{"compound": "Y8MgS4(101) surface", "space_group": "#87", "system": "d_slab = 11.0 Å", "method": "HSE06", "work function [eV]": 3.07}